DFT results

We ran r²SCAN+rVV10 on MoCl5 adsorbed on a full inhibitor layer of benzenethiol (bound by PhSH + NH2* → C6H5S* + NH3; 3.4 per nm²), less one molecule per cell, on amorphous Si3N4 with 4.3 NH2 and 4.3 NH per nm² (1.16 nm² cell) (remark: not checked against measurements; one patch of a glass that a learned potential made; the slab has a lower form) and found that its molecular E_ads, negative for exothermic adsorption is -1.28 eV. We ran ωB97M-V without VV10//ωB97X-D3(BJ) on gaseous NiF(dmap) (name: (1-dimethylamino-2-propoxo)fluoronickel) (remark: not checked against measurements) and found that its isotropic static electronic polarizability is 14.5 Å³.